Computed values

crystal & symmetry & method & remark & alloy formation enthalpy from the Pmc21 parent compounds ZnInNO and ZnInPO [meV/atom] \\
\hline
monoclinic Zn$_{2}$In$_{2}$PNO$_{2}$ & Pm & SCAN+rVV10 & doubtful: it includes the strain energy of another functional's geometry & 68.06 \\